PBEsol + Landauer transport gives H solute at the 52.2° asymmetric (3 -4 0)/(2 -11 10) boundary, Σ75, in FCC Rh (lowest-energy configuration found, 3.69 solute atoms/nm²) (remark: the same calculation in r2SCAN missed its lab check on pure metals' clean boundaries) a specific resistance added to the clean boundary's of 0.014 fΩ m², a specific resistance of 0.437 fΩ m², a mean electron reflection probability (incident from the (3 -4 0) grain) of 50.6 %, a mean electron reflection probability (incident from the (2 -11 10) grain) of 50.0 % and a Landauer conductance per area of 1.151 ×10¹⁵ S/m².

PBEsol + Landauer transport predicts that Cl at the Σ9 (114)[1-10] symmetric tilt grain boundary in bcc Mo (interstitial, 2.37 solute atoms per nm²) (remark: the same calculation in r2SCAN missed its lab check on pure metals' clean boundaries) has a specific resistance added to the clean boundary's of 0.182 fΩ m², a specific resistance of 1.02 fΩ m², a mean electron reflection probability of 56.5 % and a Landauer conductance per area of 0.5515 ×10¹⁵ S/m².

LAK + Landauer transport predicts that interstitial C at the asymmetric 52.2° grain boundary (3 -4 0)/(2 -11 10) (Σ75) in CsCl-type RuAl (site ranked 89 of 125 from the most stable by a learned potential, 0.75 solute atoms per nm²) (remark: the same calculation in r2SCAN missed its lab check on pure metals' clean boundaries) has a specific resistance added to the clean boundary's of 0.139 fΩ m², a specific resistance of 1.55 fΩ m², a mean electron reflection probability (incident from the (3 -4 0) grain) of 67.7 %, a mean electron reflection probability (incident from the (2 -11 10) grain) of 67.9 % and a Landauer conductance per area of 0.4368 ×10¹⁵ S/m².

PBEsol + Landauer transport gives interstitial O at the asymmetric 86° grain boundary (8 -9 1 5)/(4 -3 -1 -15) in hcp Ru (site ranked 3 of 143 from the most stable by a learned potential, 0.97 solute atoms per nm²) (remark: the same calculation in r2SCAN missed its lab check on pure metals' clean boundaries) a specific resistance added to the clean boundary's of 0.017 fΩ m², a specific resistance of 0.832 fΩ m², a mean electron reflection probability (incident from the (8 -9 1 5) grain) of 54.7 %, a mean electron reflection probability (incident from the (4 -3 -1 -15) grain) of 60.5 % and a Landauer conductance per area of 0.6920 ×10¹⁵ S/m².

PBEsol + SOC + Landauer transport gives Mg at the Σ5 (210)[001] symmetric tilt grain boundary in fcc Ir (substituting for Ir, 1.21 solute atoms per nm²) (remark: the same calculation in r2SCAN missed its lab check on pure metals' clean boundaries; may not be converged) a specific resistance added to the clean boundary's of 0.071 fΩ m², a specific resistance of 0.567 fΩ m², a mean electron reflection probability of 52.6 % and a Landauer conductance per area of 0.9267 ×10¹⁵ S/m².

PBEsol + Landauer transport predicts that Cl substituting for Si at the Σ3 (112)[1-10] symmetric tilt grain boundary in fluorite CoSi2 (2.89 solute atoms per nm²) (remark: the same calculation in r2SCAN missed its lab check on pure metals' clean boundaries; the solute changed the boundary's structure; may not be converged) has a specific resistance added to the clean boundary's of 0.080 fΩ m², a specific resistance of 1.68 fΩ m², a mean electron reflection probability of 57.9 % and a Landauer conductance per area of 0.3439 ×10¹⁵ S/m².

PBEsol + Landauer transport gives C at the Σ9 (114)[1-10] symmetric tilt grain boundary in bcc W (interstitial, 2.35 solute atoms per nm²) (remark: the same calculation in r2SCAN missed its lab check on pure metals' clean boundaries; the functionals differ widely on the added resistance; may not be converged) a specific resistance added to the clean boundary's of 0.090 fΩ m², a specific resistance of 1.32 fΩ m², a mean electron reflection probability of 55.7 % and a Landauer conductance per area of 0.4220 ×10¹⁵ S/m².

r2SCAN + Landauer transport gives O incorporated interstitially at a (111) twin boundary (TB) in MnP-type NiSi (solute concentration per unit boundary area: 0.88 nm⁻²) (remark: this method missed its lab check on pure metals' clean boundaries; may not be converged) a specific resistance added to the clean boundary's of 0.040 fΩ m², a specific resistance of 1.59 fΩ m², a mean electron reflection probability of 49.3 % and a Landauer conductance per area of 0.3101 ×10¹⁵ S/m².

LDA + Landauer transport predicts that Mn at the Σ11 (113)[1-10] symmetric tilt grain boundary in fcc Cu (substituting for Cu, 4.72 solute atoms per nm²) (remark: the same calculation in r2SCAN missed its lab check on pure metals' clean boundaries; what a magnetic solute adds depends strongly on the functional; may not be converged) has a specific resistance added to the clean boundary's of 0.22 fΩ m², a specific resistance of 0.283 fΩ m², a mean electron reflection probability of 24.4 % and a Landauer conductance per area of 0.8598 ×10¹⁵ S/m².

PBEsol + Landauer transport predicts that Si substituting for Al at the Σ3 (112)[1-10] symmetric tilt grain boundary in CsCl-type NiAl (2.49 solute atoms per nm²) (remark: the same calculation in r2SCAN missed its lab check on pure metals' clean boundaries; may not be converged) has a specific resistance added to the clean boundary's of 0.040 fΩ m², a specific resistance of 0.321 fΩ m², a mean electron reflection probability of 25.2 % and a Landauer conductance per area of 0.7853 ×10¹⁵ S/m².

r2SCAN + Landauer transport gives Sc substituting for Al at the Σ5 (310)[001] symmetric tilt grain boundary in L12 Al3Sc (1.89 solute atoms per nm²) (remark: this method missed its lab check on pure metals' clean boundaries; may not be converged) a specific resistance added to the clean boundary's of 0.19 fΩ m², a specific resistance of 1.98 fΩ m², a mean electron reflection probability of 53.4 % and a Landauer conductance per area of 0.2696 ×10¹⁵ S/m².

PBEsol + Landauer transport gives an interstitial nitrogen impurity at the (131) twin interface in C54 TiSi2 (solute loading 1.37 atoms nm⁻², a the shortest axis, c the longest) (remark: the same calculation in r2SCAN missed its lab check on pure metals' clean boundaries; may not be converged) a specific resistance added to the clean boundary's of -0.080 fΩ m², a specific resistance of 1.84 fΩ m², a mean electron reflection probability of 53.4 % and a Landauer conductance per area of 0.2900 ×10¹⁵ S/m².